When an O vacancy near the interface of amorphous SiO2 on amorphous InGaZnO4 (0.1 Å into the amorphous SiO2 from interface 2, total charge 0, reaction: the O vacancy + H2 → 2 H on its cations) is calculated with HISS (remark: one path at one site in one model; not checked against measurements), the activation barrier in the forward direction is 1.39 eV, the barrier height for the reverse reaction is 2.42 eV and the energy of reaction (final minus initial state) is -1.03 eV.

When a niobium film strained to the in-plane lattice constant of bare TiN(100) is calculated with r2SCAN+rVV10, the biaxial misfit strain relative to the film's own bcc (100) plane (tensile positive) is -9.3 % and the ε$_{∥}$ relative to fcc (100) at the same atomic volume (+ tensile, − compressive) is 1.8 %.

We ran ωB97M-V//r2SCAN+rVV10 on the etch step *TiF + *O + HF(g) + HF(g) → *TiF-F + *O-H + HF(g) (HF splitting its H-F bond over TiF and O, with a second HF as the proton's relay) on fluorinated (110) facet of rutile-phase TiO$_{2}$ bearing 5.2 terminally bonded and 5.2 bridge-bonded fluorine atoms per nm² (periodic surface cell, 1.15 nm² in area) (remark: not checked against measurements; other bonds change too; sensitive to the slab's thickness; the surface is metastable, as it has a lower form) and found that its ΔE (separated reactants → separated products, best site) is 0.14 eV.

We ran r²SCAN on an O atom (bonded to 4 In; 3.81 Å from the defect) at an O vacancy (charge +2; the missing O was bonded to 3 In; nearest metals In at 2.1 Å, In at 2.1 Å, In at 2.3 Å, In at 3.5 Å and In at 3.6 Å) in amorphous-phase In$_{2}$O$_{3}$ (remark: such values missed their lab check; a learned potential made the glass; includes a lasting rearrangement of the glass) and found that its NQCC C_Q for ¹⁷O is 2.14 MHz and its quadrupolar asymmetry is 0.72.

When the gas-phase dissociative ionization e⁻ + Ga(C5Me5)Me2 → GaMe2 + C5Me5⁺ + 2 e⁻ is calculated with PBE0-D3(BJ)//ωB97X-D3(BJ) (remark: not checked against measurements), the thermodynamic energy threshold E$_{thr}$ at 0 K is 9.29 eV.

When the N_O defect in a-Ga-Zn-O (Ga/Zn = 1/1) (total charge 0, r(N–Ga) = 1.84 Å, r(N–Zn) = 1.89 Å and 1.94 Å) is calculated with r²SCAN (remark: a learned potential made the glass), the Bader effective charge of that N is -1.13 e.

When initially bare NiAl(110), after adsorbing 1.1 I per nm² (0.92 nm² cell) is calculated with r2SCAN+rVV10, the mean Bader charge of added I bonded to 2 Ni is -0.45 e and the d(I-Ni), mean for added I bonded to 2 Ni is 2.639 Å.

We ran CCSD(T)//ωB97X-D3(BJ) on the gas-phase DEA channel B$_{2}$(OH)$_{4}$ + e⁻ → HOBB(OH)$_{2}$⁻ + OH (parent molecule: tetrahydroxydiboron) (remark: not checked against measurements; a ground state's spin is unsure) and found that its thermodynamic energy threshold E$_{thr}$ at 0 K is 6.14 eV.

We ran ωB97X-D3(BJ) on gaseous LaI3⁻ (doublet, anion of: lanthanum triiodide) and found that its zero-point energy E$_{ZP}$ is 0.036 eV.

We ran r2SCAN+rVV10//rev-vdW-DF2 on the reaction CHC* → CH* + C* on Ru(0001) precovered with 3.9 CO per nm² (1.02 nm² cell) (remark: the same calculation in rev-vdW-DF2 missed its lab check on clean surfaces' barriers) and found that its activation barrier relative to the adsorbed reactant is 1.10 eV, its E$_{TS}$ − E(separately adsorbed products) is 1.35 eV and its transition-state destabilization relative to the clean surface, both energies referenced to the gas (positive = less stable) is 0.16 eV.

We ran optB88-vdW//rev-vdW-DF2 on the reaction Ni(iPr-dad)* + O* → Ni(CH3CH(CH3)NCHCHNC(CH3)CH3)* + OH* on Ni(111) (iPr-dad: 1,4-diisopropyl-1,4-diazabutadiene) (remark: the same calculation in rev-vdW-DF2 missed its lab check) and found that its transition-state energy relative to the separately adsorbed reactants is 1.00 eV.

When Ni substituting for Al at the coincidence interface of NiAl(110) with two sheets of graphene (substituting on the most compressed Al site, one antisite atom per 1.04 nm², matched at 9:20 surface cells, rotated by 30°, graphene strained by 0.8% and -1.2%) is calculated with r2SCAN+rVV10 (remark: not checked against measurements; an idealized interface, with no sites tried inside the graphene), the segregation energy from substitutional solution in the NiAl bulk (negative when the solute is bound) is 0.06 eV.

We ran HSE06 + Boltzmann transport with a constant mean free path on tetragonal molybdenum monoboride (structure optimized with r2SCAN) (remark: not checked against measurements) and found that its three-axis-averaged transverse orbital Δρ/ρ(0) at Bℓ = 100 T nm (ℓ the mean free path) is 1.1 %, its three-axis-averaged transverse orbital Δρ/ρ(0) at Bℓ = 1000 T nm (ℓ the mean free path) is 36 %, its orbital Δρ$_{∥}$/ρ$_{0}$ averaged over three axes at Bℓ = 100 T·nm is 0.58 % and its orbital Δρ$_{∥}$/ρ$_{0}$ averaged over three axes at Bℓ = 1000 T·nm is 17 %.

We ran binary-encounter-Bethe (BEB) theory on Hartree-Fock orbitals with an ωB97M-V threshold on gaseous LuI2 (name: lutetium diiodide) (remark: not checked against measurements; Hartree-Fock's electronic state may differ from DFT's) and found that its maximum of the total ionization cross section σ$_{ion}$(E) for electron collisions is 14.8 Å² and its electron energy at the peak of the ionisation cross section is 55 eV.

We ran HSE06-D3//r2SCAN+rVV10 on ZnMe2 adsorbed on hydroxylated monoclinic HfO2(-111), with 2.3 terminal OH and 2.3 bridging OH per nm² (molecularly adsorbed at 0.76 per nm²) (remark: not checked against measurements) and found that its ΔE$_{ads}$ (negative means binding) is -1.19 eV.

We ran r2SCAN on HSE06 geometries on As on Si's site next to interstitial H in 4H-SiC in P63mc (4H polytype, charge +1, spin 1/2, on the quasi-cubic site of Si, about Cs symmetry, nucleus: Si with 4 C at 1.87 to 1.88 Å and 1 H at 2.10 Å, 3.23 Å from the atom with the most spin, mean of 2 alike) (remark: this charge is never the stable one) and found that its local spin population from Voronoi analysis is 0.009 electrons.